DFT (r2SCAN) predicts that Pb2SnTiO6 [Pmm2] has a me* of 0.65 m_e.
DFT (PBEsol) predicts that Nb2RuCu [P4mm] has a DOS within ~0.2 eV of EF of 0.671 states/eV per atom, a ⟨vF⟩ of 3.457 10⁵ m/s, a directionally averaged bare plasma frequency of 4.355 eV, a bare in-plane plasma frequency ωp,ab of 4.481 eV, an intraband plasma frequency ωp (E ∥ c) of 4.091 eV and an orientationally averaged ρλ figure of merit of 12.38 10⁻¹⁶ Ω m².